We ran RPBE on a single Mg adatom at a B step (with a triangular microfacet) of Cu(111) and found that its step attachment energy at the ascending step edge, relative to the terrace (negative if bound to the step) is -0.503 eV.

When an individual Mn adatom at the Hf(0001) B-step with triangular microfacets is calculated with GGA-PBEsol (remark: functionals disagree on its spin), the step attachment energy at the ascending step edge, relative to the terrace (negative if bound to the step) is -0.706 eV.

When a lone Au adatom at a square-microfaceted A step on Pd(111) is calculated with RPBE (remark: the slab's magnetism may be an artefact), the step attachment energy at the ascending step edge, relative to the terrace (negative if bound to the step) is -0.542 eV.

We ran GGA-PBEsol on a single Mg atom adsorbed at a close-packed step of V(110) and found that its step attachment energy at the ascending step edge, relative to the terrace (negative if bound to the step) is -0.404 eV.